hexagonal barium titanate, Ni at the Ti position (site 2 of 2), 1 of 6 replaced by LDA => calculated maximum gap around the Fermi energy 1.024 eV, calculated E_LUMO − E_HOMO 0.767 eV [measured: undoped BaTiO3 (tetragonal, P4mm): band gap = 3.2 eV]
(112̄0)-oriented 2H-germanium surface, hydrogen-terminated film, 6.1 Å thick by SevenNet-l3i5 (machine-learned potential) => surface energy referenced to the bulk and molecular H₂ 0.446 J/m2
(010)-oriented As₅Ga₆P surface (Cm, #8), 12.1 Å thin film by PBE => E_surf 0.57 J/m2
3R-MoSSe (R3m, #160), 2D form, 2L by optB88-vdW (remark: doubtful) => ionization potential 4.70 eV
O₄SnTi (I4̄m2, #119) by rigid-ion Morse (force field) => volume per atom 12.3 Å³ per atom
ordered AlAs₀.₇₅P₀.₂₅ (P4̄3m, #215), neutral Al vacancy, 32-atom simulation cell by PBEsol (remark: doubtful: the moment doesn't fit the electron count, so bands are partly filled on this k-mesh) => total spin moment per cell 1.719 μB, maximum local spin moment 0.150 μB
(100)-oriented bismuth oxysulfide surface (I4/mmm, #139), 7.6 Å thin film by LDA => EA 3.81 eV
TiV3Al2C2 (P3m1), Ge substituting for Al (next to 6 Al and 6 V), 1 in 8 by PBEsol => substitution energy -0.09 eV
Ti2MoSi6 (C222), (001) surface, 6.5 Å film by PBEsol => mean distance to the closest neighbouring atom 2.550 Å, vertical distance between the film's topmost and bottommost nuclei 4.381 Å, shortest interatomic contact 2.538 Å
ordered Si₀.₇₅Ge₀.₂₅ (P4̄m2, #115), Bi at the Si position (next to 2 Ge and 2 Si), 1 of 24 replaced by GFN1-xTB (tight binding) => calculated maximum gap around the Fermi energy 0.240 eV, calculated E_LUMO − E_HOMO 0.000 eV
(311)-oriented nickel diarsenide surface (Fm3̄m, #225), 8.8 Å thin film by PET-OMat-S (machine-learned potential) => E_surf 0.71 J/m2
Ba3ZrNb2O9 (P-3m1) by AM05 => density of electronic states g(E) within roughly 0.4 eV on either side of the Fermi level 0.223 states/eV per atom
cubic antiperovskite AsBa₃N by r²SCAN => lattice parameter a 5.412 Å
L12 TiPd3 (Pm-3m) by PBE (remark: doubtful) => density of electronic states g(E) within roughly 0.2 eV on either side of the Fermi level 0.330 states/eV per atom
NbScSi₄ (I4/mmm, #139), neutral Sc vacancy, 24-atom simulation cell by PBEsol => average outward breathing displacement of the defect's nearest neighbours -0.134 Å, greatest distance moved by any host atom 0.137 Å
GeHfO₈TiZr (P2, #3) by PBE => low-frequency dielectric constant 19.3
rock-salt HfN (Fm-3m) by PBE (remark: doubtful: it includes the strain energy of another functional's geometry) => formation enthalpy -1.67 eV atom⁻¹ [measured: formation enthalpy = -88.24 kcal/mol (cubic)]
(110)-oriented rutile germanium dioxide surface, 12.5 Å thin film by rigid-ion Morse (force field) => E_surf 1.90 J/m2
TiNiAl4 (Amm2), (010) surface, 7.8 Å film by PET-OMat-S (machine-learned potential) => E_surf 1.46 J/m2
ilmenite-type LiNbO3 (R-3), (10-11) surface, 17.3 Å film by HSE06@PBE => ionization potential 8.61 eV
(101̄0)-oriented lutetium fluoride surface (P3̄m1, #164), 10.1 Å thin film by HSE06@PBE => calculated band-gap energy 9.22 eV
Al₂BGaNP₃ (Amm2, #38), O at the N position, 1 of 4 replaced by PBEsol+D3 (remark: doubtful: it includes the strain energy of another functional's geometry) => substitution energy -1.73 eV
(100)-oriented AgFSSr surface (P4/nmm, #129), 6.1 Å thin film by r²SCAN => E_surf 0.88 J/m2
Ga3Te2Se (Cm), sheet, 1 layer by r2SCAN+D3(BJ) (remark: doubtful) => ionization potential 5.27 eV
(110)-oriented zinc-blende aluminum arsenide surface, 12.2 Å thin film by r²SCAN (remark: doubtful: it includes the strain energy of another functional's geometry) => E_surf 0.86 J/m2
CuKNb₂O₆ (R32, #155) by PBE => lattice parameter a 5.455 Å, cell parameter along the c axis 14.14 Å
rhombohedral molybdenum disulfide, 2D form, 5L by HSE06@PBE => calculated band-gap energy 1.30 eV
ordered Zn₀.₅Cd₀.₅CO₃ (R3̄, #148) by PBE+D3(BJ) (remark: doubtful: it includes the strain energy of another functional's geometry) => formation energy referenced to the R3̄c phases of CdCO₃ and ZnCO₃ -0.273 meV atom⁻¹
Sn3ZnO4 (Amm2) by MACE-MPA-0+D3(BJ) (machine-learned potential) (remark: without LO-TO splitting) => maximum zone-center phonon frequency (no LO-TO splitting) 495 cm^-1
As₂MgSn (R3m, #160) by PBEsol => lattice parameter a 4.286 Å, cell parameter along the c axis 20.76 Å, density 4.417 g/cm^3, mean distance to the closest neighbouring atom 2.580 Å, shortest interatomic contact 2.533 Å
Zn2SiO4 (I-42d), Sb substituting for Si, 1 in 4 by r²SCAN (remark: doubtful: the moment doesn't fit the electron count, so bands are partly filled on this k-mesh) => total spin moment per cell 0.521 μB, maximum local spin moment 0.088 μB
ordered In₀.₅Ga₀.₅Se₀.₅Te₀.₅ (R3m, #160) by PBE+D3(BJ) => bulk elastic modulus 27 GPa